{"formula": "amorphous SiO2 with 4.1 OH per nm²", "case": "reaction O-H* + Ru(PhEt)(Et-chd) → O-Ru(PhEt)(Et-chd·H)* (Ru(PhEt)(Et-chd) = (1-ethyl-1,4-cyclohexadiene)(ethylbenzene)ruthenium) at a full inhibitor layer of (dimethylamino)trimethylsilane (bound by SiMe3(NMe2) + H* → SiC3H9* + C2H7N; 2.8 per nm²), 1.45 nm² cell", "xc": "optB88-vdW//r2SCAN+rVV10", "remark": "not checked against measurements; a higher saddle may lie on the way; a spectator ligand has slipped on or left its metal; an unconfirmed saddle; one patch of a glass that a learned potential made; the slab has a lower form", "ETS relative to the separated reactants [eV]": 2.76, "ΔETS = ETS(with inhibitor) − ETS(without inhibitor), best site on each surface [eV]": 3.93}
{"formula": "Cu(111) (clean surface)", "case": "reaction Hf(NMe2)4 → Hf(NMe2)3* + NMe2* (Hf(NMe2)4 = tetrakis(dimethylamido)hafnium) at a full inhibitor layer of methanethiol (bound by MeSH → CH3S* + ½ H2; 6.1 per nm²), less one molecule per cell,, cell footprint 1.48 nm²", "xc": "optB88-vdW//r2SCAN+rVV10", "remark": "not checked against measurements; the inhibitors move aside, over an unknown barrier", "ETS relative to the separated reactants [eV]": 0.06, "barrier height measured from the adsorbed state [eV]": 0.69, "ΔE_rxn (separated reactants → adsorbed products) [eV]": -0.18}
{"formula": "β-Si3N4(0001) with 6.0 OH and 6.0 NH per nm², carrying the product of O-H* + Ru(EtCp)2 → O-Ru(EtCp)* + EtCpH", "case": "reaction Ru(EtCp)* + H2 → RuH(EtCp)* + H* (with that H on an atom that held the fragment), cell footprint 1.50 nm²", "xc": "rev-vdW-DF2//r2SCAN+rVV10", "remark": "not checked against measurements; the slab has a lower form", "ETS relative to the separated reactants [eV]": 0.62, "ΔE_rxn (separated reactants → adsorbed products) [eV]": 0.02}
{"formula": "amorphous phase of HfO2", "case": "reaction Hf-O + H2O → Hf-OH + H-O of one molecule with one Hf-O bond, bond selected as typical, Hf–O distance 2.48 Å, first shell of 7 O for the attacked Hf and 3 Hf for the leaving O, Hf–O–Hf angles involving the bond 96°, 138°", "xc": "r2SCAN on r2SCAN+rVV10 geometries", "remark": "barely checked against measurements; a learned potential made the glass; other bonds change too; probably about 0.2 eV too low, to judge by coupled cluster on molecules; the search is unsure in glasses with a metal; includes a lasting rearrangement of the glass", "saddle-point energy (isolated molecule + pristine glass taken as zero) [eV]": 3.04}
{"formula": "W(110) (clean surface)", "case": "reaction HfCp(NMe2)3 → C11H22HfN3* + H* (by C-H scission; HfCp(NMe2)3 = (cyclopentadienyl)tris(dimethylamido)hafnium) at a full inhibitor layer of methanesulfonic acid (bound by MeSO3H → CH3SO3* + ½ H2; 6.1 per nm²), less one molecule per cell,, cell footprint 1.48 nm²", "xc": "r2SCAN+rVV10", "remark": "not checked against measurements; a lower path may exist; the inhibitors move aside, over an unknown barrier", "ETS relative to the separated reactants [eV]": 1.63, "barrier height measured from the adsorbed state [eV]": 2.50, "ΔETS = ETS(with inhibitor) − ETS(without inhibitor), best site on each surface [eV]": 4.84}
{"formula": "amorphous Al2O3 with 7.2×10¹⁴ OH/cm²", "case": "reaction O-H* + Hf(NMe2)4 → O-Hf(NMe2)3* + HNMe2 (Hf(NMe2)4 = tetrakis(dimethylamido)hafnium) at a full inhibitor layer of aniline (bound by aniline + OH* → C6H6N* + H2O; 4.5 per nm²), less one molecule per cell,, cell footprint 1.11 nm²", "xc": "HSE06-D3(BJ)//r2SCAN+rVV10", "remark": "not checked against measurements; from a constrained structure, not a true saddle; one patch of a glass that a learned potential made; the slab has a lower form", "ETS relative to the separated reactants [eV]": 3.71, "barrier height measured from the adsorbed state [eV]": 4.55}
{"formula": "hydroxylated monoclinic ZrO2(-111), with 4.5 bridging OH per nm²", "case": "reaction [C2H5O]* + Hf(NMe2)4 → NMe2* + [C2H5O]Hf(NMe2)3 (Hf(NMe2)4 = tetrakis(dimethylamido)hafnium) at a full inhibitor layer of ethanol (bound by EtOH + OH* → C2H5O* + H2O; 4.5 per nm²), 1.33 nm² cell", "xc": "optB88-vdW//r2SCAN+rVV10", "remark": "not checked against measurements; from a constrained structure, not a true saddle", "ETS relative to the separated reactants [eV]": 0.69, "barrier height measured from the adsorbed state [eV]": 1.54}
{"formula": "otherwise H-terminated 4H-SiC(000-1) with bilayer steps", "case": "reaction N2(g) → N2* (addition to dangling bonds; one N atom bonds to each site) at two neighbouring atoms of a step's edge (bare Si and bare Si), cell cross-section 2.62 nm² parallel to the surface", "xc": "rev-vdW-DF2//r2SCAN+rVV10", "remark": "r2SCAN+rVV10 missed its lab check on barriers; a spin crossing wasn't calculated; a structure isn't fully relaxed; its electronic state is in doubt", "ETS relative to separated reactants [eV]": 0.00}
{"formula": "Ru(0001) (clean surface)", "case": "reaction [C4H9S]* + HfI4 → I* + [C4H9S]HfI3 at a full inhibitor layer of butanethiol (bound by BuSH → C4H9S* + ½ H2; 5.7 per nm²), less one molecule per cell,, cell footprint 1.57 nm²", "xc": "optB88-vdW//r2SCAN+rVV10", "remark": "not checked against measurements; a lower path may exist; from a constrained structure, not a true saddle; the top may be a constrained point on the way into the layer", "ETS relative to the separated reactants [eV]": 1.06}
{"formula": "Mo(110) (clean surface)", "case": "reaction Mo(cht)(CO)3 → Mo(cht)(CO)3* (between the inhibitors; Mo(cht)(CO)3 = tricarbonyl(cycloheptatriene)molybdenum) at a full inhibitor layer of trimethoxy(propyl)silane (bound by Si(nPr)(OMe)3 → SiC5H13O2* + CH2O* + ½ H2; 2.0 per nm²), cell footprint 1.54 nm²", "xc": "rev-vdW-DF2//r2SCAN+rVV10", "remark": "not checked against measurements; the inhibitors move aside, over an unknown barrier; the top may be a constrained point on the way into the layer", "ETS relative to the separated reactants [eV]": 0.49, "barrier height measured from the adsorbed state [eV]": 1.14}
{"formula": "bare TiN(100)", "case": "reaction Mo(PhEt)2 → Mo(PhEt)* + PhEt* (Mo(PhEt)2 = bis(ethylbenzene)molybdenum) at a full inhibitor layer of butylphosphonic acid (bound by BuPO3H2 → PC4H10O3* + ½ H2; 5.6 per nm²), 1.78 nm² cell", "xc": "rev-vdW-DF2//r2SCAN+rVV10", "remark": "not checked against measurements; a surface atom is drawn up, over an unknown barrier; from a constrained structure, not a true saddle; its electronic state is in doubt; the inhibitors move aside, over an unknown barrier", "ETS relative to the separated reactants [eV]": 10.89, "barrier height measured from the adsorbed state [eV]": 11.36, "ΔETS = ETS(with inhibitor) − ETS(without inhibitor), best site on each surface [eV]": 10.68}